Calculated properties

LDA gives TiAsCl (P3m1) (-0.5% equibiaxial strain in (0001)) a volume of 19.4 Å³ per atom.
PBEsol predicts that RuNiGe2 (Pmn21) has a volume of 13.9 Å³ per atom.